r2SCAN molecular dynamics predicts that the recoil ejection of S from the surface of clean Cu(110) surface after addition of 11.2 S/nm² (kick along the outward normal to the S atom, which has 4 S-Cu bonds to the surface and is outermost, 0.72 nm² cell at 0 K, one trajectory after a recoil of 6.542 eV) has a magnetic moment within the S's atomic spheres (at 8.63 fs) of 0.00 μB, a magnetic moment within the S's atomic spheres (at 18.4 fs) of 0.00 μB, a magnetic moment within the S's atomic spheres (at 28.12 fs) of 0.52 μB, a magnetic moment within the S's atomic spheres (at 42.51 fs) of 0.74 μB, a magnetic moment within the S's atomic spheres (at 60.71 fs) of 0.92 μB and a magnetic moment within the S's atomic spheres (at 79.16 fs) of 1.01 μB.